Simulation summary

1. Li1 Mg1 Pt2 Sc2 (space group P-1): DFT (LDA) calculated electronic band gap 0.00 eV
2. BaLaAu2Zn2 (space group P-3m1): DFT-HSE06 calculated electronic band gap 0.00 eV
3. Zn4Br7Cl (space group Fmm2): HSE06+D3(BJ) calculated electronic band gap 4.31 eV
4. Al1 B2 N3 (space group P3m1), ε_biax = -1% in the (11-20) plane: DFT-HSE06 calculated electronic band gap 4.46 eV